{"compound": "Sr2VCl6", "space_group": "No. 14", "method": "r2SCAN+U+rVV10 shifted to the HSE06 gap", "n (λ = 589 nm, E at 25° to a)": 1.79, "refractive index at 589 nm at 59° to the c axis": 1.80, "index of refraction for b-polarized light (589 nm)": 1.80}
{"compound": "ZrNiAl2", "space_group": "No. 166", "method": "r2SCAN meta-GGA", "magnetization M [μ_B/atom]": 0.11}
{"compound": "ThNi2P2", "space_group": "No. 62", "method": "r2SCAN meta-GGA", "shortest Ni–P distance [angstrom]": 2.20, "shortest Th–P distance [angstrom]": 2.89}
{"compound": "CaRuPdSi2", "space_group": "No. 119", "system": "99Ru Mössbauer spectrum", "method": "r2SCAN meta-GGA", "Ru Mössbauer isomer shift with respect to ruthenium metal [mm/s]": -0.37, "Ru quadrupole coupling constant [mm/s]": -0.18, "Ru-site V_zz [×10²¹ V/m²]": -2.36, "asymmetry parameter η of the Ru EFG tensor": 0.00}